| formula | symmetry | system | method | remark | electron affinity [eV] |
|---|---|---|---|---|---|
| Mo2S2SeTe | Pm | sheet, 3 layers | rVV10 | doubtful | 3.96 |
| ilmenite-type ZnSiO3 | R-3, rhombohedral | (11-20) face, film thickness 9.5 Å | HSE06 | - | 3.47 |
| In3NAsSb | Cm, monoclinic | (010) face, film thickness 6.1 Å | LDA | - | 4.44 |
| ordered Cd0.25Zn0.75S | R3m, rhombohedral | (11-20) face, film thickness 7.7 Å | HSE06 | - | 3.46 |
| CsPbAs | R3m, rhombohedral | (010) face, film thickness 15.3 Å | GGA-PBEsol | - | 2.52 |
| Y2Cu2O5 | C2/m, monoclinic | (010) face, film thickness 5.8 Å | r²SCAN | - | 4.11 |
| MnTe2S6 | C2/m, monoclinic | freestanding sheet, number of layers: 1 | rVV10 | - | 5.58 |
| BaRh2F12 | P-1, triclinic | freestanding sheet, 2L | r²SCAN | - | 8.57 |
| Tl2HgBr4 | C2/m, monoclinic | (001) face, film thickness 7.4 Å | HSE06 | - | 2.89 |
| roterbärite (CuPdBiSe3) | - | (010) face, film thickness 7.9 Å | GGA-PBEsol | - | 5.08 |
| Hf2TiO6 | P4_2/mnm, tetragonal | (001) face, film thickness 9.4 Å | GGA-PBEsol | - | 2.36 |
| ordered Hf0.6Zr0.4S1.6Te0.4 | Cm, monoclinic | freestanding sheet, 2L | optPBE-vdW | - | 5.24 |